With PBEsol ΔSCF on r2SCAN+rVV10 geometries, we obtain for a Sb atom (bonded to 3 N, and to 2 Cu of the surface) of intact adsorbed Sb(NMe2)3 on Cu(111) (clean surface) (surface coverage 1.14 nm⁻²) (remark: not checked against measurements) a core-level Sb 3d5/2 binding-energy shift (relative to Sb bonded to 3 N in gaseous Sb(NMe2)3, after adding the adsorbate-free surface's work function) of -1.76 eV. With PBEsol ΔSCF on r2SCAN+rVV10 geometries, we obtain for a Sb atom (in C4H10O2Sb; bonded to 2 O, and to Si of the surface) of the adsorbed product of the step Si-H* + Sb(OEt)3 → Si-Sb(OEt)2* + EtOH on Si(100)-(2×1), with one H on each dimer atom (coverage 0.85 per nm²) (remark: not checked against measurements; the product may have lower forms; less sure, as electrons probably drifted into a level that the hole pulls down) a core-level Sb 3d5/2 binding-energy shift (relative to Sb bonded to 3 O in gaseous Sb(OEt)3) of -1.96 eV.